Compound	Symmetry	System	Theory	Remark	Result
H$_3$PO$_4$-mediated Al–Sb bond scission in the AlSb model cluster Al(OH)$_2$(H$_2$O)-SbH$_2$ in water	-	explicit solvation by 3 further H2O, 1 mol dm⁻³ etchant, mechanism in which the metal first coordinates the new ligand	r2SCAN-D4/SMD//B3LYP-D4	this method missed its lab check; the change with temperature is unreliable; the metal has fewer neighbors than in many solids, so may react far more easily than its film; the metal may hold too few waters; ωB97M-V's barriers on metals are below measured ones	log10 of the per-bond transition state theory rate in s⁻¹ at 80 °C in 1 M etchant 7.1; log10 of the per-bond transition state theory rate in s⁻¹ at 160 °C in 1 M etchant 8.0
Zr	P6$_3$/mmc	vacancy-mediated Co diffusion, on the Zr sublattice, in a pair with one Zr vacancy	RPBE on r2SCAN geometries	the same calculation in r2SCAN missed its lab check on differences between solutes; a lower path may be missing	activation energy of diffusion with equilibrium vacancies 2.60 eV; diffusion activation energy at constant vacancy concentration 0.54 eV